Within r2SCAN+rVV10, a free-standing (100) film of 6 cation layers cut from rutile (P42/mnm) TiO2 (2×2 cell, with 5 HF taken up on each face per 54 Å² cell) (remark: not checked against measurements) is found to have a separation of cation layers 1 and 2 (layer 1 outermost, mean of the two faces) of 2.295 angstrom, a separation of cation layers 2 and 3 (layer 1 outermost, mean of the two faces) of 2.308 angstrom and a separation of cation layers 3 and 4 (layer 1 outermost, mean of the two faces) of 2.292 angstrom.